DFT results

We ran PBEsol on rescaled r²SCAN geometries (VASP) on Sb_Si at a triple Shockley stacking fault (3SSF) of type (5,3) on (0001) in carborundum (SiC) (space group P6₃mc) (4H stacking, Zhdanov indices ordered towards the Si face, total charge +1 e) (remark: not checked against measurements; uncertain by about 0.01 eV from the potential step across the fault) and found that its segregation energy (on the site nearest the fault plane, negative if bound, from the bulk's hexagonal site, from the side of the polar fault on which the guest's energy is lower) is 0.181 eV and its segregation energy (on the lowest site near the fault, negative if bound, from the bulk's hexagonal site, from the side of the polar fault on which the guest's energy is lower) is 0.112 eV. We ran HSE06 on r²SCAN geometries (VASP) on the O interstitial at an extrinsic (111) SF in germanium (Ge) (space group Fd3̄m) (charge state 0) (remark: not checked against measurements) and found that its energy of segregation to the preferred site within or next to the fault (negative when segregation is favored) is -0.077 eV. We ran r²SCAN (VASP) on Sc substituting for Ga at the (110) antiphase boundary in gallium(III) arsenide (GaAs) (space group F4̄3m) (after a lateral shift from the ideal structure, charge state 0) (remark: not checked against measurements; the reference site may not be converged) and found that its E_seg at the site nearest the fault plane, negative for binding is 0.781 eV and its ΔE_seg (most favorable site near the fault, negative = segregation favored) is -0.104 eV. When substitutional Zn on the Cu site at the (111) intrinsic stacking fault in copper (Cu) (space group Fm3̄m) is calculated with RPBE on r²SCAN geometries (remark: not checked against measurements), the E_seg at the site nearest the fault plane, negative for binding is -0.024 eV. We ran r²SCAN+rVV10 on rescaled rev-vdW-DF2 geometries on Cl in place of one Ti atom 2.2 Å below the TiN(100) surface (Cl does not stay on-site when relaxed) (remark: the same calculation in rev-vdW-DF2 missed its lab check on pure metals; metastable, as the impurity lies over 1 eV lower away from the site; reference state: run without spin, though it may be magnetic) and found that its energy of segregation from the corresponding site 4.2 Å deep to this site (negative if favorable) is 0.81 eV. We ran PBEsol on r²SCAN geometries on Mn on Ru's site at the I1 stacking fault on (0001) in Ru (space group P63/mmc) (remark: not checked against measurements; this method finds another magnetic state) and found that its E_seg at the site nearest the fault plane, negative for binding is 0.010 eV. When calcium on the rhodium sublattice at the γus configuration for (111) slip by 1/6[112̄] in metallic rhodium (Rh) (space group Fm3̄m) is calculated with r²SCAN (remark: not checked against measurements), the E_seg at the site nearest the fault plane, negative for binding is -0.292 eV and the change in fault energy per 1% of sites, estimated for a dilute random solid solution is -18.0 mJ/m². When Bi on C's site at the coherent twin boundary on (111) in C (space group Fd-3m) (charge 0, with its carrier, as in a heavily doped crystal) is calculated with PBEsol on r²SCAN geometries (remark: not checked against measurements), the E_seg at the site nearest the fault plane, negative for binding is -0.481 eV and the ΔE_seg (most favorable site near the fault, negative = segregation favored) is -0.578 eV. When interstitial helium atom at an I₂-type stacking fault on (0001) in indium(III) nitride (InN) (space group P6₃mc) (charge state 0) is calculated with PBEsol on r²SCAN geometries (remark: not checked against measurements), the segregation energy at the lowest-energy site in the fault (negative = bound) is 0.330 eV and the ΔE_seg (most favorable site near the fault, negative = segregation favored) is -0.001 eV. When scandium on the gallium site at the (101̄0) inversion domain boundary (IDB*) in gallium(III) nitride (GaN) (space group P6₃mc) (charge state 0) is calculated with HSE06 on r²SCAN geometries (remark: not checked against measurements), the E_seg at the site nearest the fault plane, negative for binding is -0.108 eV. When Mn on Al's site at the superlattice intrinsic stacking fault on (111) in Al3Sc (space group Pm-3m) (with a shift of 1/3[-1-12]) is calculated with PBEsol on r²SCAN geometries (remark: not checked against measurements; this method finds another magnetic state), the E_seg at the site nearest the fault plane, negative for binding is -0.203 eV. We ran PBEsol on r²SCAN geometries on calcium on the tungsten sublattice at the γus configuration for (110) slip by 1/2[11̄1] in wolfram (W) (space group Im3̄m) (remark: not checked against measurements; the reference site may not be converged) and found that its E_seg at the site nearest the fault plane, negative for binding is -0.673 eV. When In_Si at the ESF on the (111) plane in elemental silicon (Si) (space group Fd3̄m) (charge state -1) is calculated with r²SCAN (VASP) (remark: not checked against measurements), the E_seg at the site nearest the fault plane, negative for binding is -0.031 eV and the ΔE_seg (most favorable site near the fault, negative = segregation favored) is -0.073 eV. When P on N's site at the I2 stacking fault on (0001) in AlN (space group P63mc) (charge 0) is calculated with HSE06 on r²SCAN geometries (remark: not checked against measurements), the E_seg at the site nearest the fault plane, negative for binding is -0.293 eV. When V on Au's site at the intrinsic stacking fault on (111) in Au (space group Fm-3m) is calculated with r²SCAN (remark: not checked against measurements; an electronic state is unsure), the E_seg at the site nearest the fault plane, negative for binding is 0.076 eV and the ΔE_seg (most favorable site near the fault, negative = segregation favored) is 0.003 eV. We ran r²SCAN (VASP) on substitutional As on the Ag site at the (111) intrinsic stacking fault in elemental silver (Ag) (space group Fm3̄m) (remark: not checked against measurements) and found that its E_seg at the site nearest the fault plane, negative for binding is -0.044 eV.